Computed values

At the DD-PBE0 + transition-state theory with r2SCAN prefactors level, hydrogen interstitial (H_i) in low-density amorphous InGaZnO4, density 5.53 g/cc (168-atom sample no. 4) (remark: a learned potential made the glass; the activation energy is too high, to judge by measurements; corrected for the glass's own relaxation) shows an Arrhenius E_a of defect diffusivity D, charge +1, 100–400 °C of 1.24 eV and a log10 of the Arrhenius prefactor of the diffusivity in cm²/s for charge +1 between 100 and 400 °C of -1.9.